Calculated properties

Task: estimate the ωB97M-V//ωB97X-D3(BJ) result for the gas-phase dissociation Nb(tBu)Cl4 → Nb(tBu)Cl3 + Cl (remark: not checked against measurements).
Answer: energy required to break the bond at T = 0 K 2.78 eV

Task: estimate the r²SCAN+rVV10 result for the reaction Na-O + NH3 → Na-NH2 + H-O of one molecule with one Na-O bond in vitreous Na2Si2O5 (lowest located in a site search for this bond type) (remark: this method missed its lab check on reaction energies; a learned potential made the glass; the search is unsure in glasses with a metal; includes a lasting rearrangement of the glass).
Answer: reaction energy relative to the gas-phase molecule and the pristine glass (negative = exothermic) 0.14 eV

Q: What does rev-vdW-DF2//r²SCAN+rVV10 give for O-covered Nb(110) at a coverage of 1.1 O atoms/nm², starting from the clean surface (0.92 nm² slab cell) (remark: r2SCAN+rVV10 missed its lab check on level shifts)?
A: The E_vac − E_F is 4.67 eV and the ΔΦ relative to the unmodified surface is -0.05 eV.

Task: estimate the PBEsol on rescaled r²SCAN geometries result for the Mn-Si pair (Mn on Cu's site and Si on Cu's site) in copper (Fm-3m, No. 225) (108-site cell, d_pair = 2.60 Å, site-to-site distance 2.53 Å, 4 host neighbors in common) (remark: the same calculation in r2SCAN missed its lab check on indium's pairs in Cu and Ag).
Answer: E_b (positive if bound) 0.048 eV

Q: What does r²SCAN+rVV10 give for Cl-covered Au(100) at a coverage of 5.9 Cl atoms/nm², starting from the clean surface (1.34 nm² slab cell)?
A: The number of back bonds broken in the simulation cell is 0.

Task: estimate the HISS result for a Sr dopant on a Hf site in hafnium zirconate (Pc, No. 7) (total spin moment of 2 μB in the +2 charge state and 1 μB in the +1 charge state) (remark: the same atoms are lower as another defect; such values missed their lab check).
Answer: E_em for electron capture at q = +2 (vertical, if radiative) 3.96 eV

Task: estimate the PBEsol result for the band of the symmetric C-H stretch of CH3 bonded to C (the higher in wavenumber of 2 such; one mode per cell) at the reacting site before the step ZnEt* → Zn* + Et* (earlier: ZnEt2 dissociates at its bond to Et) on bare Ir(111) (1.0 nm² cell) (remark: not checked against measurements).
Answer: infrared intensity I_⊥ (per cell, field perpendicular to the surface plane) 8.1 km/mol

Task: estimate the rev-vdW-DF2 result for the clean MgO(100) surface with an adsorbed Nb_2 cluster (most stable structure located, not reacted with the substrate) (remark: the same calculation in r2SCAN+rVV10 missed its lab check; the program warned about an electronic state; a cluster changed between flat and heaped in this method; the heaped form may be barely stable, or a saddle).
Answer: average binding energy per atom of the supported cluster, free-atom reference (positive = bound) 3.83 eV

Q: What does DD-r²SCAN + one-dimensional multiphonon theory with HSE06 coupling give for a Mg dopant on a B site in h-boron nitride (P63/mmc, No. 194) (total spin moment of 2 μB in the +1 charge state and 1 μB in the 0 charge state) (remark: it has rearranged away from the named sites; from an extrapolated curve; such values missed their lab check badly, and real capture can be far faster)?
A: The hole-capture cross section of the 0 charge state at 300 K, direct multiphonon process is 4.8e-17 cm².

Q: What does DD-r²SCAN give for N on O's site in cubic Y2O3 (Ia-3) (net spin 1 μB at charge 0 and 0 μB at charge -1)?
A: The configuration-coordinate difference ΔQ between the q = 0 and q = -1 equilibrium geometries is 2.21 amu^½ Å and the peak atomic displacement for the 0/-1 charge-state pair is 0.12 Å.

Task: estimate the LAK on r²SCAN geometries result for an O atom (bonded to 2 In and 2 Zn; 3.95 Å from the defect) at an O vacancy holding one H (charge -1; as H on metal; the missing O was bonded to 2 In and 2 Zn; nearest metals Zn at 1.7 Å, Zn at 2.0 Å, In at 2.1 Å, In at 2.1 Å and In at 3.1 Å) in amorphous oxide with a metal composition of In:Ga:Zn = 1:1:2 (remark: such values missed their lab check; a learned potential made the glass; it may ionize in a larger cell; metals trap two of the electrons, and in HSE06 such forms are almost never as stable as charge +1; the sign means little, as η is near 1).
Answer: ¹⁷O quadrupolar coupling constant C_Q 2.32 MHz

Q: What does r²SCAN+rVV10 give for a top Y atom (originally bonded to 8 F) carrying 1 CO on YF3 (010) (1.66 nm² slab cell)?
A: The Bader atomic charge of Y is 2.41 e, the net Bader charge of all ligands is 0.03 e, the outward relaxation of the Y atom is 0.05 Å, the d_min(Y–surface) is 2.25 Å and the number of surface atoms still bonded to the Y atom is 8.

Task: estimate the rev-vdW-DF2 result for the reaction Cu(dmap)2* → Cu(dmap)* + dmap* on Al-terminated θ-CuAl2(001) precovered with 2.7 C2H5 per nm² (1.83 nm² cell, dmap: 1-dimethylamino-2-propoxide) (remark: this method missed its lab check on clean surfaces' barriers; the saddle has no imaginary mode on a rigid slab; the surface itself rearranges).
Answer: saddle-point energy with respect to the gaseous reactant -4.71 eV

Task: estimate the r2SCAN result for P on C's site next to interstitial C in 4H-SiC (P63mc) (on the hexagonal site of C, net spin 0 μB at charge +1 and 1 μB at charge 0) (remark: may be a broken-symmetry spin state; it has rearranged away from the named sites; such energies were too low in their lab check).
Answer: E_em for electron capture at q = +1 (vertical, if radiative) 0.30 eV, vertical defect-to-conduction-band transition energy, initial charge 0 2.01 eV, vertical emission energy for radiative capture of a hole by the defect in charge state 0 0.60 eV and vertical valence-band-to-defect transition energy, initial charge +1 2.31 eV

Q: What does r2SCAN give for an In atom (bonded to 5 O; 3.61 Å from the defect) at an O vacancy holding one H (charge -1; as H on metal; the missing O was bonded to 1 In, 1 Ga and 1 Zn; nearest metals Ga at 1.5 Å, In at 1.8 Å, Zn at 2.1 Å, In at 3.6 Å and In at 3.6 Å) in amorphous oxide with a metal composition of In:Ga:Zn = 2:1:1 (remark: not checked against measurements; a learned potential made the glass; it may ionize in a larger cell; metals trap two of the electrons, and in HSE06 such forms are almost never as stable as charge +1; without the cell's charged background, about 0.2 eV higher per unit of positive charge; with the core hole its sign may differ)?
A: The initial-state contribution to the In 1s binding energy shift from the average over In atoms in the defect-free film is -0.13 eV and the initial-state In 1s core-level binding energy shift relative to the same atom in the defect-free structure is 0.01 eV.

Task: estimate the LC-ωPBE-D3(BJ)/SMD//B3LYP-D4 result for Si-O bond scission in Si(CH3)2(OH)-OSi(OH)3 (low-k SiCOH cluster model) by aqueous HF2⁻ in the presence of NH4⁺ (with 3 extra water molecules treated explicitly, 1 mol L⁻¹ preassembled etchant, via an associative pathway) (remark: this method missed its lab check).
Answer: activation free energy at 25 °C (largest rise from the reactants or any earlier minimum) 73.0 kJ mol⁻¹ and log10 k (Eyring, per bond, k in s⁻¹, 25 °C, 1 M preassociated etchant) 0.0

Q: What does HSE06 ΔSCF on r²SCAN geometries give for an O atom (of a hydroxyl; neighbours Ga at 1.90 Å (which has 4 O), Zn at 2.04 Å (4 O), Zn at 2.26 Å (5 O); H at 1.011 Å; 1.01 Å from the defect) at interstitial H (charge +1; as a hydroxyl; nearest metals Zn at 2.3 Å, Zn at 2.5 Å, Ga at 2.6 Å, Zn at 2.8 Å and Zn at 2.9 Å) in amorphous Ga-Zn oxide (Ga:Zn = 1:2) (remark: a learned potential made the glass; without the cell's charged background, about 0.2 eV higher per unit of positive charge)?
A: The O 1s chemical shift in binding energy, referenced to the average of all O sites in the defect-free film is 1.10 eV.

Task: estimate the HISS result for Mg on Si's site next to Si on N's site in β-Si3N4 (P63/m) (on the N site with 3 Si neighbours at a mean 1.73 Å, net spin 1 μB at charge 0 and 0 μB at charge -1, in a metastable form at charge -1) (remark: such values missed their lab check).
Answer: emission FWHM at 0 K for electron capture in charge state 0 0.56 eV and FWHM at 0 K of the luminescence from hole capture by a centre of charge -1 0.57 eV

Task: estimate the PBEsol result for migration of bismuth in the plane of the coincidence interface between Rh(111) and the Ti-terminated (111) face of TiN (16:13 lattice match, 13.9° rotation, strains of -0.4% and -0.4% in TiN) (remark: the same calculation in r2SCAN missed its lab check; an idealized interface).
Answer: ΔE for moving the solute from its most stable bulk Rh site to the segregation site (negative = downhill) -0.43 eV

Task: estimate the RPBE on r²SCAN+rVV10 geometries result for the short-circuited Ta/o-Hf0.5Zr0.5O2/Ta heterostructure (polar Pca2_1 phase, all layers (001)-oriented) (thickness 8 cation planes, chemically ordered alloy, bcc-Ta strained in plane to the ferroelectric, atomically sharp interfaces, monodomain, polarization with respect to the cubic fluorite phase) (remark: not checked against measurements).
Answer: electric field across the film thickness (negative when opposing the polarisation) -1.4 MV/cm

Q: What does r²SCAN+rVV10 give for Cu_2/Cl:Si(100)-(2×1), each dimer atom singly Cl-capped (not reacted with the substrate) (remark: this method missed its lab check; an atom lies within the surface; rests on an intact structure that is metastable against reacting with the surface)?
A: The total energy difference, heaped or upright configuration minus flat-lying configuration is -0.09 eV.

Task: estimate the r²SCAN ΔSCF on r²SCAN+rVV10 geometries result for an N atom (bonded to 3 C, and to Zr of the surface) of intact adsorbed NMe3 on hydroxylated (-111) surface of monoclinic ZrO2 with 4.5 bridging OH groups per nm² (adsorbate coverage of 0.75 per nm²) (remark: not checked against measurements).
Answer: core-level N 1s binding-energy shift (relative to N bonded to 3 C in gaseous NMe3) -0.26 eV, initial-state part of the N 1s shift (relative to N bonded to 3 C in gaseous NMe3) 1.26 eV and final-state (screening) part of the N 1s shift (relative to N bonded to 3 C in gaseous NMe3) -1.52 eV

Task: estimate the PBEsol + Kubo-Greenwood result for randomly placed In atoms on Al sites in scandium trialuminide (Pm-3m, No. 221) (c = 5.8/100 per lattice site, or 8% relative to Al sites only, static ions, directional average) (remark: the extrapolation to zero broadening is over 20% unsure).
Answer: residual electrical resistivity 4.2 uOhm cm and residual electrical resistivity normalized by defect concentration 0.73 μΩ cm per % of sites

Q: What does harmonic transition-state theory on rev-vdW-DF2 give for the reaction Ru(tmm)(CO)3* → Ru(tmm)(CO)2* + CO* on Al-terminated RuAl(100) precovered with 14.9 Al per nm² (1.61 nm² cell, tmm: trimethylenemethane) (remark: this method missed its lab check on clean surfaces' barriers; the surface itself rearranges; an adsorbed state may be short-lived; the saddle has no imaginary mode on a rigid slab; the layer is metastable; may be too fast, as any rise to the separated fragments isn't counted)?
A: The log10 of the forward rate constant in s⁻¹ at 200 °C is 11.9, the log10 of the forward rate constant in s⁻¹ at 300 °C is 12.1 and the log10 of the forward rate constant in s⁻¹ at 400 °C is 12.2.